Computed values

AgScS₂(101̄0) slab (P3m1) by DFT-r2SCAN (remark: may be polar) → surface energy 0.64 J/m²
Hf₇B₁₀N₂ (P6̄m2), species: O2 by DFT-r2SCAN → energy given off on taking up O2 9.63 eV per molecule, mass that the first step takes up as O2 2.6 %
AcVO₄ (I4₁/a), Si-for-vanadium substitution (Si_{V}) by r2SCAN, against HSE06's band edges → defect's acceptor level, above the valence-band top 1.50 eV, defect's deepest level, from the nearer band edge 1.50 eV
Cu₂Ga₂Si₃P₄S₄ (P4̄) by DFT-HSE06 → theoretical least direct gap 2.09 eV, density 3.50 g/cm³, energy above competing phases 44 meV/atom
AuGaO₂ (P4₂/mmc) by DFT-r2SCAN → density 8.46 g/cm³, energy above competing phases 125 meV/atom, cohesive energy 4.20 eV/atom
nickel disilicide (NiSi₂) (Fm3̄m), anion: Si by DFT-r2SCAN → energy of hydrolysis to SiH4 -1.63 eV per H₂O
MgAl₂GeAs₄ (I4̄2m) by DFT-r2SCAN → energy of formation -0.48 eV per atom
Ni3Si (Pm-3m), (111) surface by RPBE → adsorption energy of H by RPBE -0.77 eV, adsorption energy of OH by RPBE 0.08 eV, adsorption energy of H less that of OH by RPBE -0.84 eV
Hf₃Ti₃C₂N₃ (Cm) by DFT-PBEsol → density 9.63 g/cm³, energy above competing phases 52 meV/atom, states at Fermi level 0.32 per eV per atom
Rh₃SbTe₂(311) slab (Cmcm) by r2SCAN+rVV10 (remark: perhaps lowered by a distortion) → surface energy 0.80 J/m²
ZnSnN2 (P-4m2) by r2SCAN+rVV10 → density 6.59 g/cm³, energy above competing phases 10 meV/atom, cohesive energy 3.80 eV/atom
Hf₃Tl₂B₄ (P6̄m2) by DFT-r2SCAN → volume 14.5 Å³ per atom